Calculated properties

Sc2Se (scandium selenide) (Pnma) by vdW-DF3-opt1 (remark: doubtful: it includes the strain energy of another functional's geometry) -> formation energy per atom -1.1 eV/atom
Sc3Ir2NiSn3 intermetallic (P-62m) by PET-OMat-S (machine-learned potential) -> formation energy per atom -0.8 eV/atom
Ba2CdP2 (Cmc21) by PBEsol -> formation energy per atom -0.9 eV/atom
ordered Zn0.25Cd0.75S0.25Se0.25Te0.5 (Pm) by SevenNet-l3i5 (machine-learned potential) -> formation energy per atom -0.5 eV/atom